Calculated properties

formula & space group & case & measured & functional & remark & result \\
\hline
ilmenite-type magnesium metastannate & R$\bar{3}$ & (0001) surface plane, t$_{film}$ = 4.7 Å & MgSnO3 (phase not stated): optical gap = 3.38 eV (film, direct allowed, spray-deposited from 1:1 Mg:Sn solution, annealed at 500 C, Tauc plot) & DFT (PBE) & - & calculated energy band gap 3.16 eV \\
ordered Hf$_{0.5}$Ti$_{0.5}$O$_2$ & P2$_1$/m & (0 1 0) surface plane, t$_{film}$ = 5.8 Å & - & PBEsol+U & - & electron affinity 3.17 eV \\
Pb$_4$Se$_5$Sn & I4/mmm & (1 0 0) surface plane, t$_{film}$ = 4.4 Å & - & DFT (PBE) & - & calculated energy band gap 1.38 eV \\
HfS$_4$Sn & C2/m & two-dimensional (2D) nanosheet, 1-layer-thick film & - & DFT (PBE) & - & electron affinity 6.27 eV \\
tantalum carbide (TaC) & P6$_3$mc & B incorporated on the C sublattice (site 1 of 2), 1/16 substitution & - & PET-OMat-S (machine-learned potential) & - & substitutional energy 1.14 eV \\
Cd4SeS2Te & Pm & - & - & PET-OMat-S (machine-learned potential) & - & E$_f$ -0.58 eV atom⁻¹ \\
3C-silicon carbide & F$\bar{4}$3m & (1 1 0) surface plane, slab thickness 4.6 Å, H-passivated & - & r2SCAN meta-GGA & - & excess energy per unit surface area vs. the bulk and free H$_2$ molecules -0.066 J/m² \\
MoNbSe$_4$ & Pmmn & - & - & PBE+D3(BJ) & - & E$_f$ -0.76 eV atom⁻¹ \\
AlAuGa & R$\bar{3}$m & - & - & PET-MAD-S 1.6 (machine-learned potential) & - & lowest ω$_{opt}$(Γ) (< 0 if imaginary) 46.46 1/cm \\
GeSb$_2$Zn & P$\bar{4}$m2 & two-dimensional (2D) nanosheet, 1-layer-thick film & - & vdW-DF-cx & - & work function φ 4.27 eV \\
NbS2Cl2 & C2/m & sheet, 1 layer & - & DFT-LDA & - & ionisation energy 5.84 eV \\
Zr2InC MAX phase & P63/mmc & (11-20) surface, 6.7 Å film & - & DFT-LDA & doubtful: it includes the strain energy of another functional's geometry & E$_{surf}$ 2.23 J/m² \\
hcp nickel & P6$_3$/mmc & - & Ni (fcc, Fm-3m): saturation moment per atom = 0.6 μB & DFT-LDA & - & magnetic moment per atom 0.56 μB per atom \\
ordered Ge$_{0.75}$Si$_{0.25}$ & P3m1 & (11$\bar{2}$0) surface plane, slab thickness 5.9 Å, H-passivated & - & HSE06 hybrid DFT & - & ionisation energy 5.46 eV \\
HfTiSi2 & Pmn21 & (100) surface, 7.4 Å film & - & DFT (PBEsol) & - & density of states within about 0.2 eV of the Fermi energy 0.598 states/eV per atom \\
ordered AlTe$_{0.5}$Se$_{0.5}$ & - & As incorporated on the Te sublattice in a sheet, 1/9 substitution & - & DFT (PBE) & - & a 3.949 Å; vertical height h between the lowest and highest atoms 5.036 Å; doped-site bond distance d$_{avg}$, averaged over the 3 nearest neighbours 2.421 Å; relative variation of the area per atom -0.132 % \\